DFT results

r²SCAN+rVV10 run on a-HfO₂ with an OH site density of 6.7 sites/nm², reaction ZrCl4 → ZrCl3* + Cl*, 1.19 nm² cell (remark: this method missed its lab check on barriers; one patch of a glass that a learned potential made) finished: transition-state energy (relative to the separated reactants) = -1.81 eV
r²SCAN+rVV10 run on AsH₃/W(110), clean surface, coverage 0.88 per nm², intact (remark: at best metastable, as a reacted form is lower in r2SCAN+rVV10) finished: shortest bond from adsorbate As to surface W = 2.59 Å, largest change in As-H bond length on adsorption = -0.006 Å